Crystal & Symmetry & System & Theory & Remark & Result \\
\hline
AlTaO4 & Cmmm & +3.6% shear strain between [100] and [001] & PET-OMAD-S (machine-learned potential) & - & energy relative to the unstrained cell 4.805 meV/atom; shear stress 4.117 GPa \\
ε-FeSi & P213 & +1.6% uniaxial strain along [001] & CHGNet 0.3.0 (machine-learned potential) & - & energy relative to the unstrained cell 0.450 meV/atom; uniaxial stress, positive in tension 0.872 GPa \\
PbZrO3 & Amm2 & -1.6% biaxial strain in the (010) plane & PET-OMat-S (machine-learned potential) & - & energy relative to the unstrained cell 4.939 meV/atom; mean in-plane stress, positive in tension -3.428 GPa \\
hexagonal SiO2 & P6322 & +0.75% biaxial strain in the (11-20) plane & CHGNet 0.3.0 (machine-learned potential) & - & energy relative to the unstrained cell 0.826 meV/atom; mean in-plane stress, positive in tension 1.228 GPa \\
orthorhombic AuCu3Sn4 & Pmma & -1% biaxial strain in the (001) plane & PET-MAD-S 1.6 (machine-learned potential) & - & energy relative to the unstrained cell 1.413 meV/atom; mean in-plane stress, positive in tension -1.076 GPa \\
monoclinic PtCoNi2Si4 & Pm & -0.8% uniaxial strain along [010] & GFN1-xTB (tight binding) & doubtful: it relaxed to a cell whose proportions differ from the given one's by over 8% & energy relative to the unstrained cell 0.161 meV/atom; uniaxial stress, positive in tension -0.642 GPa \\
NiAu & C2/m & -3% biaxial strain in the (100) plane, other dimensions held & PBEsol & doubtful & energy relative to the unstrained cell 38.90 meV/atom \\
monoclinic NbW2Mo & P2/m & +2% biaxial strain in the (001) plane, other dimensions held & SevenNet-0 (machine-learned potential) & - & energy relative to the unstrained cell 21.97 meV/atom; mean in-plane stress, positive in tension 10.10 GPa \\
Ba2TiZrO6 & P4/mmm & +1% uniaxial strain along [100] & PET-OMAD-S (machine-learned potential) & - & energy relative to the unstrained cell 1.054 meV/atom; uniaxial stress, positive in tension 2.469 GPa \\
tetragonal BaSrHf2O6 & P4/mmm & +1% uniaxial strain along [001] & PBEsol & - & energy relative to the unstrained cell 1.292 meV/atom; uniaxial stress, positive in tension 3.102 GPa \\
rhombohedral ZnGeN2 & R-3m & +0.5% biaxial strain in the (10-10) plane & PBEsol & - & energy relative to the unstrained cell 0.670 meV/atom; mean in-plane stress, positive in tension 2.205 GPa \\
filled skutterudite LaFe4P12 & - & -1% biaxial strain in the (001) plane & MACE-MPA-0 (machine-learned potential) & - & energy relative to the unstrained cell 3.570 meV/atom; mean in-plane stress, positive in tension -4.141 GPa \\
trigonal Mo2Se3Te & P3m1 & -1.5% uniaxial strain along [11-20] & PBE+D3(BJ) & - & energy relative to the unstrained cell 2.486 meV/atom; uniaxial stress, positive in tension -2.604 GPa \\
Cu2ZnSnSe4 & I-42m & +0.75% biaxial strain in the (100) plane & PBE+D3 & - & energy relative to the unstrained cell 0.491 meV/atom; mean in-plane stress, positive in tension 0.477 GPa \\
Hg2SSe & P3m1 & +1.2% biaxial strain in the (0001) plane & PET-OMat-S (machine-learned potential) & - & energy relative to the unstrained cell 2.005 meV/atom; mean in-plane stress, positive in tension 0.930 GPa \\
PdNiIn3 & P3m1 & -0.75% uniaxial strain along [0001] & PET-OMAD-S (machine-learned potential) & - & energy relative to the unstrained cell 0.539 meV/atom; uniaxial stress, positive in tension -1.262 GPa \\
trigonal RhCo4Ni & P3m1 & +2.25% uniaxial strain along [1-100], other dimensions held & PET-OMat-S (machine-learned potential) & - & energy relative to the unstrained cell 6.245 meV/atom; uniaxial stress, positive in tension 7.507 GPa \\
orthorhombic TiRuSi & Pnma & +3% shear strain between [001] and [010] & PET-OMat-S (machine-learned potential) & - & energy relative to the unstrained cell 3.565 meV/atom; shear stress 2.624 GPa \\
WMoS4 & - & 2D slab, +0.75% biaxial strain in its plane & PBEsol & - & energy relative to the unstrained cell 1.561 meV/atom; mean in-plane stress, positive in tension 1.306 N/m \\
Ce2SnSiO8 & I-4m2 & +1% biaxial strain in the (110) plane & PBE & - & energy relative to the unstrained cell 1.514 meV/atom; mean in-plane stress, positive in tension 1.683 GPa \\
ZrAgGe & I4/mmm & +0.5% uniaxial strain along [110] & PET-MAD-S 1.6 (machine-learned potential) & - & energy relative to the unstrained cell 0.370 meV/atom; uniaxial stress, positive in tension 1.236 GPa \\
Ge2CO2 & - & 2D slab, +3% biaxial strain in its plane & PBEsol & - & energy relative to the unstrained cell 17.64 meV/atom; mean in-plane stress, positive in tension 4.777 N/m \\
tetragonal GeSi2 & I-4m2 & +0.5% biaxial strain in the (001) plane & SCAN & - & energy relative to the unstrained cell 0.529 meV/atom; mean in-plane stress, positive in tension 0.860 GPa \\
rhombohedral InGa2AlSb4 & R3m & +2% biaxial strain in the (11-20) plane & PBE+D3 & - & energy relative to the unstrained cell 7.508 meV/atom; mean in-plane stress, positive in tension 1.851 GPa \\